With harmonic transition-state theory on RPBE//rev-vdW-DF2, we obtain for the surface reaction H₂(ad) → 2 H(ad) on Rh(111) with coadsorbed CHC (4.0 nm⁻²) (lateral cell area: 1.01 nm²) (remark: the surface itself rearranges; an adsorbed state may be short-lived) a log10(kf/s⁻¹) at 200 °C of 13.0, a log10(kf/s⁻¹) at 300 °C of 13.1 and a log10(kf/s⁻¹) at 400 °C of 13.1.

Calculations on the reaction Ru(PhEt)(chd)* → Ru(cyclo[C(CH2CH2)CHCHCHCHCH])(chd)* + H* on Ru(10-15) precovered with 5.9 CO per nm² (1.69 nm² cell, PhEt: ethylbenzene, chd: 1,3-cyclohexadiene) with harmonic transition-state theory on RPBE//rev-vdW-DF2 (remark: a bond is so stretched that an adsorbate may be little more than its pieces; an adsorbate's ring lies on the surface, and has nearly left its metal; may be too fast, as any rise to the separated fragments isn't counted; the reactant is unbound in this method, so this means little) yield a log10(kf/s⁻¹) at 200 °C of 2.6, a log10(kf/s⁻¹) at 300 °C of 4.3 and a log10(kf/s⁻¹) at 400 °C of 5.6.

Calculations on the step CH₃OH* → CH₃* + OH* on the (211) surface of iridium precovered with 1.6 (Cp) per nm² (lateral cell area: 1.82 nm²) with harmonic transition-state theory on optB88-vdW//rev-vdW-DF2 (remark: the same calculation in rev-vdW-DF2 missed its lab check on clean surfaces' barriers) yield a log10(kf/s⁻¹) at 200 °C of -2.2, a log10(kf/s⁻¹) at 300 °C of 0.5, a log10(kf/s⁻¹) at 400 °C of 2.3, a log10 of the backward rate constant in site⁻¹ s⁻¹ at 300 °C and unit coverages of -9.1 and a log10 of the reactive sticking coefficient at 300 °C, neglecting site blocking by the layer of -9.2.